With GGA-PBEsol, we obtain for a film, in (001) orientation, of TiAl₂ (≈12 Å thick, Al → Ga substitution at the outermost Al sites) a density of states within about 0.2 eV of the Fermi energy of 0.469 states/eV per atom.
With GGA-PBE, we obtain for KFe2As2 (I4/mmm) a density of states within about 0.2 eV of the Fermi energy of 0.826 states/eV per atom, a near-EF spin polarization of -65.51 % and a maximum local spin moment of 0.915 μ_B.
Calculations on cubic Pd₃In (Pm3̄m, no. 221) with WC yield a density of states within about 0.2 eV of the Fermi energy of 0.778 states/eV per atom and a mean Fermi velocity ⟨vF⟩ of 3.654 10⁵ m/s.
Calculations on rhombohedral Ba₂N(101̄1) surface (R3̄m, no. 166) (10.1 Å thick film) with r2SCAN+D3(BJ) yield a density of states within about 0.2 eV of the Fermi energy of 0.462 states/eV per atom.
Calculations on a sheet of Mo2ReS3Se3 (Cm) (2 layers) with rev-vdW-DF2 yield a density of states within about 0.2 eV of the Fermi energy of 0.624 states/eV per atom.
With PBE+D3(BJ), we obtain for an isolated sheet of orthorhombic WS₂ (Pmn2₁, no. 31) (N = 2 layers) a density of states within about 0.2 eV of the Fermi energy of 0.259 states/eV per atom.
Calculations on rhombohedral Mg₅Au(101̄0) surface (R32, no. 155) (6.2 Å thick film) with GGA-PBE (remark: doubtful) yield a density of states within about 0.2 eV of the Fermi energy of 0.396 states/eV per atom.
With GGA-PBEsol, we obtain for trigonal TaW₂(101̄0) surface (P3̄m1, no. 164) (11.8 Å thick film) a density of states within about 0.2 eV of the Fermi energy of 0.676 states/eV per atom.
Calculations on orthorhombic W₃Mo(010) surface (Cmmm, no. 65) (4.5 Å thick film) with r2SCAN+SOC yield a density of states within about 0.2 eV of the Fermi energy of 0.863 states/eV per atom.
With rev-vdW-DF2, we obtain for monoclinic ZrTiNb₂N₄ (C2/m, no. 12) a density of states within about 0.2 eV of the Fermi energy of 0.346 states/eV per atom.
With LDA, we obtain for a film, in (111) orientation, of Al (≈12 Å thick, Al → Sb substitution at the outermost Al sites) (remark: doubtful) a density of states within about 0.2 eV of the Fermi energy of 0.401 states/eV per atom.
With LDA, we obtain for alpha-Ti(112̄0) surface (P6₃/mmc, no. 194) (5.9 Å thick film) (remark: doubtful) a density of states within about 0.2 eV of the Fermi energy of 1.295 states/eV per atom.
Calculations on the (100) surface of WGeSi (I4mm) (8.1 Å film) with GGA-PBE yield a density of states within about 0.2 eV of the Fermi energy of 0.546 states/eV per atom.
Calculations on monoclinic PtPdGeSi(010) surface (P2₁/m, no. 11) (7.2 Å thick film) with r²SCAN yield a density of states within about 0.2 eV of the Fermi energy of 0.414 states/eV per atom.
Calculations on tetragonal WMoN (I4₁md, no. 109) with GGA-PBEsol yield a density of states within about 0.2 eV of the Fermi energy of 0.627 states/eV per atom.
With GGA-PBE, we obtain for the (0001) surface of C40 NbSi2 (P6422) (11.0 Å film) a density of states within about 0.2 eV of the Fermi energy of 0.788 states/eV per atom.
Calculations on cubic ErP(001) surface (Fm3̄m, no. 225) (5.6 Å thick film) with r²SCAN (remark: not the ground state) yield a density of states within about 0.2 eV of the Fermi energy of 2.045 states/eV per atom, a near-EF spin polarization of -97.48 % and a maximum local spin moment of 2.880 μ_B.
With r²SCAN, we obtain for the (0001) surface of ReFe3 (P63/mmc) (4.0 Å film) (remark: doubtful) a density of states within about 0.2 eV of the Fermi energy of 1.631 states/eV per atom.
With r²SCAN, we obtain for tetragonal HfZrC₂(110) surface (P4/mmm, no. 123) (9.4 Å thick film) a density of states within about 0.2 eV of the Fermi energy of 0.121 states/eV per atom.
With GGA-PBEsol, we obtain for a film, in (0001) orientation, of TaGe₂ (≈9 Å thick, Ge → As substitution at the outermost Ge sites) a density of states within about 0.2 eV of the Fermi energy of 0.421 states/eV per atom.
With optB88-vdW, we obtain for a film, in (010) orientation, of TiMo (approximately 12 Å thick, {110} in cubic notation, with nickel replacing the outermost titanium) a density of states within about 0.2 eV of the Fermi energy of 1.347 states/eV per atom, a near-EF spin polarization of -0.58 % and a maximum local spin moment of 0.225 μ_B.
With GGA-PBEsol, we obtain for orthorhombic NbWMoC₃(010) surface (Amm2, no. 38) (4.4 Å thick film) a density of states within about 0.2 eV of the Fermi energy of 0.677 states/eV per atom.
With revPBE, we obtain for hexagonal Ag₃Cd(0001) surface (P6₃/mmc, no. 194) (4.8 Å thick film) (remark: doubtful) a density of states within about 0.2 eV of the Fermi energy of 0.416 states/eV per atom.
Calculations on a sheet of Fe2PBr (P4mm) (2 layers) with PBE+rVV10L yield a density of states within about 0.2 eV of the Fermi energy of 0.657 states/eV per atom, a near-EF spin polarization of -13.77 % and a maximum local spin moment of 2.297 μ_B.
With GGA-PBE, we obtain for a (100) film of AgIn (about 12 Å thick ({101} on the underlying tetragonal axes)) (remark: doubtful) a density of states within about 0.2 eV of the Fermi energy of 0.348 states/eV per atom.
With LDA, we obtain for the (10-10) surface of Zr2AlN (P63/mmc) (14.0 Å film) a density of states within about 0.2 eV of the Fermi energy of 0.611 states/eV per atom.
Calculations on the (11-20) surface of MnSb (P63/mmc) (4.0 Å film) with GGA-PBEsol yield a density of states within about 0.2 eV of the Fermi energy of 0.659 states/eV per atom, a near-EF spin polarization of -21.55 % and a maximum local spin moment of 3.008 μ_B.
Calculations on a film, in (100) orientation, of CoNi₃Si₄ (slab thickness of about 8 Å, indexed in the ordered cell, Si atoms nearest the surface replaced with Ge) with GGA-PBE yield a density of states within about 0.2 eV of the Fermi energy of 0.441 states/eV per atom.
Calculations on the (100) surface of TaNb3N4 (Imm2) (7.4 Å film) with GGA-PBE yield a density of states within about 0.2 eV of the Fermi energy of 0.479 states/eV per atom.
With r²SCAN, we obtain for the (100) surface of tetragonal Fe2As (P4/nmm) (9.2 Å film) a density of states within about 0.2 eV of the Fermi energy of 0.731 states/eV per atom, a near-EF spin polarization of -49.70 % and a maximum local spin moment of 2.946 μ_B.
Calculations on delta-TiN(110) surface (8.9 Å thick film) with WC yield a density of states within about 0.2 eV of the Fermi energy of 0.386 states/eV per atom.
With LDA, we obtain for the (001) surface of tetragonal LaC2 (I4/mmm) (6.5 Å film) a density of states within about 0.2 eV of the Fermi energy of 0.300 states/eV per atom.